At the HSE06 hybrid DFT level, CuScSTe in Pmm2, #25 shows a theoretical band gap of 0.15 eV.
At the SevenNet-0 (machine-learned potential) level, ScAlN2 in P4/mmm (at 6 GPa) shows a lowest optical phonon at the zone centre (negative if imaginary) of -122.1 cm⁻¹.